First-principles data

Crystal  Space group  Functional  Result
CoFe2Mn  Pmm2  MEAM (force field)  arithmetic mean of the Voigt and Reuss shear moduli 66.91 GPa; polycrystalline Young's modulus (Hill) 178.7 GPa; polycrystalline Poisson's ratio ν (Hill average) 0.335; polycrystalline P-wave velocity 5.785 km s⁻¹; polycrystalline transverse sound velocity 2.881 km s⁻¹; ΘD (elastic) 425.0 K
NiPdSr2As4  Amm2  SevenNet-l3i5 (machine-learned potential)  arithmetic mean of the Voigt and Reuss shear moduli 19.11 GPa; polycrystalline Young's modulus (Hill) 52.56 GPa; polycrystalline Poisson's ratio ν (Hill average) 0.376; polycrystalline P-wave velocity 3.921 km s⁻¹; polycrystalline transverse sound velocity 1.750 km s⁻¹; ΘD (elastic) 212.1 K
Y4N2STe2  C2/m  PET-MAD-S 1.6 (machine-learned potential)  arithmetic mean of the Voigt and Reuss shear moduli 35.14 GPa; polycrystalline Young's modulus (Hill) 88.61 GPa; polycrystalline Poisson's ratio ν (Hill average) 0.261; polycrystalline P-wave velocity 4.611 km s⁻¹; polycrystalline transverse sound velocity 2.623 km s⁻¹; ΘD (elastic) 300.0 K
ZnCs2Cl5  P4/mmm  SevenNet-l3i5 (machine-learned potential)  arithmetic mean of the Voigt and Reuss shear moduli 3.93 GPa; polycrystalline Young's modulus (Hill) 10.37 GPa; single-crystal elastic constant C11 14.93 GPa; single-crystal elastic constant C12 3.18 GPa; single-crystal elastic constant C13 8.84 GPa; single-crystal elastic constant C33 18.98 GPa